Task: estimate the MACE-MPA-0 (machine-learned potential) result for CsKNO8I (I-4m2).
Answer: volume 21 Å³ per atom

Task: estimate the DFT (LDA) result for Cl substituting for N (next to 6 Ti) in HfTi2N3 (P-3m1) (1 in 12) (remark: doubtful: it includes the strain energy of another functional's geometry).
Answer: substitution energy 3.9 eV

Task: estimate the PET-OMat-S (machine-learned potential) result for alpha-titanium nitride iodide (remark: doubtful: it includes the strain energy of another functional's geometry).
Answer: energy of formation -1.2 eV per atom

Task: estimate the SevenNet-0+D3(BJ) (machine-learned potential) result for the V_Mo⁰ defect in trigonal MoWS₃Se (P3m1) (supercell size: 24 atoms, reference: pure elements).
Answer: defect formation energy 5.7 eV

Task: estimate the DFT-PBEsol result for tetragonal FeLaSi (100) (P4/nmm) (4.0 Å thick layer).
Answer: net moment 0.3 μB per atom

Task: estimate the r2SCAN+D3(BJ) result for a neutral Y interstitial in Y2GaInN4 (R-3m) (32-atom cell, from the pure elements) (remark: doubtful: it includes the strain energy of another functional's geometry).
Answer: defect formation energy 0.6 eV

Q: What does DFT-PBEsol give for cubic palladium diselenide (remark: doubtful: it includes the strain energy of another functional's geometry)?
A: The energy of formation is -0.3 eV per atom.

Task: estimate the DFT-PBEsol result for the Co_Fe defect in tetragonal Ni₂Fe (I4/mmm) (20% Co substitution).
Answer: lattice constant a 2.463 Å, lattice constant c 10.46 Å, mean distance from the doped site to its 12 nearest neighbours 2.451 Å and change in volume per atom -0.427 %

Q: What does HSE06@PBE give for tetragonal NbAgLi₂S₄ (P-42m)?
A: The calculated widest gap near the Fermi level is 3.241 eV and the calculated gap between filled and empty levels is 3.241 eV.

Task: estimate the DFT (r2SCAN) result for a neutral Al-on-Ga antisite in GaAlNAs (P3m1) (36-atom cell, from the pure elements).
Answer: defect formation energy -1.2 eV

Task: estimate the DFT-PBEsol result for rutile iridium oxide (001) (4.7 Å thick layer).
Answer: work function 4.9 eV

Task: estimate the DFT-PBE result for monoclinic PdPtF₈ (C2).
Answer: shortest distance between two atoms 1.873 Å

Task: estimate the DFT (r2SCAN) result for the In_Sn defect (next to 3 Ge and 1 Sn) in trigonal Sn₂SiGe₃ (P3m1) (substitution level 1/12).
Answer: calculated gap between filled and empty levels 0.000 eV

Q: What does AM05 give for tetragonal PtAu (110) (P4/mmm) (7.9 Å thick layer)?
A: The work function is 5.5 eV.

Q: What does DFT-PBE give for orthorhombic VTiSi₄ (110) (F222) (8.1 Å thick layer)?
A: The work function is 4.1 eV.

Task: estimate the DFT-PBEsol result for cubic B₄PN₃ (P-43m) (remark: doubtful: it includes the strain energy of another functional's geometry).
Answer: energy of mixing from BN and BP in the F-43m structure 487.0 meV/atom

Task: estimate the TPSS result for the Au_Ag defect in rock-salt silver chloride (substitution level 1/16) (remark: doubtful: it includes the strain energy of another functional's geometry).
Answer: substitution energy 1.2 eV

Q: What does DFT-PBE give for Cd substituting for Sc (site 1 of 3) in YSc2N3 (C2/m) (1 in 8)?
A: The substitution energy is 6.0 eV.

Q: What does GLLB-SC give for a two-dimensional crystal of monoclinic HfSSe (C2/m) (number of layers: 1)?
A: The mean electron mass is 0.38 electron masses.

Task: estimate the DFT (r2SCAN) result for MnP-type tungsten phosphide.
Answer: density of states within about 0.2 eV of the Fermi level 0.367 states/eV per atom

Q: What does PET-OMat-S (machine-learned potential) give for rhombohedral BiPt₂Y₂Sb (R3m)?
A: The volume is 25 Å³ per atom.

Task: estimate the MACE-MPA-0 (machine-learned potential) result for the Sn_N defect in rhombohedral Ga₂NAs (R3m) (substitution level 1/7).
Answer: substitution energy 0.7 eV

Q: What does DFT (LDA) give for hexagonal close-packed yttrium (10-10) (15.6 Å thick layer)?
A: The density of states within about 0.2 eV of the Fermi level is 2.010 states/eV per atom.

Task: estimate the SevenNet-0 (machine-learned potential) result for the Pt_Hf defect in a sheet of HfSe₂ (hafnium diselenide) (substitution level 1/12).
Answer: substitution energy 3.6 eV

Q: What does DFT-PBE give for Ni2GeSi (P21/m)?
A: The energy of formation is -0.4 eV per atom.

Task: estimate the DFT-PBE result for Al substituting for Zn in ZnGePAs (R3m) (25% Al).
Answer: density of states within about 0.4 eV of the Fermi level 0.234 states/eV per atom

Q: What does DFT (LDA) give for L12 InAg₃ (111) (7.2 Å thick layer)?
A: The work function is 4.7 eV.

Q: What does MACE-MPA-0 (machine-learned potential) give for tetragonal GeSc₂Te₂S₂ (I-4m2)?
A: The energy of formation is -0.9 eV per atom.

Task: estimate the PET-OMat-S (machine-learned potential) result for hexagonal CuCo (10-10) (P6₃/mmc) (6.4 Å thick layer).
Answer: surface energy 1.8 J/m²

Task: estimate the PW91 result for orthorhombic WNb (100) (Cmmm) (11.2 Å thick layer).
Answer: calculated band gap 0.0 eV

Task: estimate the rev-vdW-DF2 result for a two-dimensional crystal of orthorhombic TiNiO₂Br₂ (Pmm2) (number of layers: 1) (remark: doubtful).
Answer: electron affinity 6.0 eV

Task: estimate the SevenNet-0 (machine-learned potential) result for trigonal BGaAlSb₃ (11-20) (P3m1) (6.2 Å thick layer).
Answer: surface energy 0.2 J/m²